Computed values

| Crystal | Space group | Case | experiment | Method | Remark | Result |
|---|---|---|---|---|---|---|
| (010) Al5Cu2CoRu surface | #44 | d_slab = 6.2 Å | - | GGA-PBEsol | - | magnetization M 0.04 μB per atom |
| Zn2HgS2Te | #156 | S_Te^0, 24-atom supercell | - | r²SCAN+D3(BJ)-ATM | - | computed largest spacing between adjacent energy levels near the Fermi level 0.481 eV; computed energy gap between occupied and unoccupied states 0.481 eV |
| VZrAt6 | #162 | Zr_At^0, 24-atom supercell | - | CAM-B3LYP | doubtful: the run may have ended in a false, metastable or unconverged electronic or spin state | computed largest spacing between adjacent energy levels near the Fermi level 3.624 eV; computed energy gap between occupied and unoccupied states 3.624 eV; total spin magnetic moment of the cell 10 μB |
| (110) InNbZr2 surface | #123 | d_slab = 9.9 Å | - | LDA (VWN) | - | DOS near E_F (about ±0.2 eV) 1.332 states/eV per atom |
| WV2 | #139 | Ti_V, 1 out of 18 | - | GGA-PBEsol | - | ΔE_sub 0.28 eV |
| weissbergite (TlSbS2) | P-1 | (001) surface, 11.2 Å film | - | HSE | - | average nearest-neighbour interatomic distance 2.564 angstrom; film thickness (nucleus to nucleus) 9.446 angstrom; shortest nearest-neighbor distance 2.359 angstrom |
| SnCd3S4 | #123 | Sn_Cd^0 (site 2 of 2), 32-atom supercell | - | OFR2 | - | DOS near E_F (about ±0.4 eV) 0.142 states/eV per atom |
| ilmenite CdSnO3 | R-3 | - | band gap = 3.07 eV (ilmenite) | AM05 | - | computed largest spacing between adjacent energy levels near the Fermi level 1.196 eV; computed energy gap between occupied and unoccupied states 1.196 eV |
| (10-10) Al3As2Sb surface | #186 | d_slab = 3.6 Å | - | r²SCAN+rVV10 | - | ionization potential (IP) 5.30 eV |
| SnCuZr | #186 | - | - | r²SCAN | - | heat of formation -0.43 eV/atom |
| ZnIrYCa | #5 | - | - | HSE | - | mean atomic volume 23.3 Å³/atom |
| (001) CuAg2Co2 surface | #12 | d_slab = 5.5 Å | - | PBEsol+DMFT | - | long-time d-shell moment in the paramagnet (maximum over sites) 1.359 μB; largest instantaneous d-shell magnetic moment 1.761 μB; quasiparticle mass enhancement factor m*/m_b 4.424 |
| (100) ditantalum silicide surface | #62 | d_slab = 6.7 Å | - | GGA-PBEsol | - | work function φ 3.76 eV |
| (110) Zn4VTi surface | #123 | d_slab = 7.7 Å | - | WC | doubtful: it includes the strain energy of another functional's geometry | surface energy per unit area 2.11 J/m^2 |
| Ca3Co4Ga2 | C2/m | - | - | HSE | - | DOS near E_F (about ±0.2 eV) 0.316 states/eV per atom; electron spin polarization in an energy window around E_F 28.58 %; maximum site-projected spin moment 1.875 μB |
| (11-20) ZrKTe2 surface | #160 | d_slab = 8.1 Å | - | HISS+SOC | doubtful: it includes the strain energy of another functional's geometry | surface energy per unit area 0.30 J/m^2 |